Calculated properties

r2SCAN+U+rVV10 predicts that Na2TiCl4 (space group Pbam, orthorhombic) has a maximum local magnetic moment of 1.56 μ_B, a net magnetization of 0.00 T and an energetic preference for ferromagnetism over the lowest-lying alternative ordering of -10 meV per magnetic atom.
r2SCAN+U gives Mn2TiMoO6 (space group P1) a maximum local magnetic moment of 4.14 μ_B, a net magnetization of 0.00 T and an energetic preference for ferromagnetism over the lowest-lying alternative ordering of -42 meV per magnetic atom.
r2SCAN+rVV10 predicts that CsFeZrTe3 (space group Cmcm, orthorhombic) has a maximum local magnetic moment of 3.08 μ_B, a net magnetization of 0.00 T, an absolute spin polarisation at the Fermi level of 0.0 % and an energetic preference for ferromagnetism over the lowest-lying alternative ordering of -28.6 meV per magnetic atom.
r2SCAN+rVV10 predicts that MnSiF6 (space group R-3, rhombohedral) has a maximum local magnetic moment of 4.27 μ_B, a net magnetization of 0.00 T and an energetic preference for ferromagnetism over the lowest-lying alternative ordering of -1 meV per magnetic atom.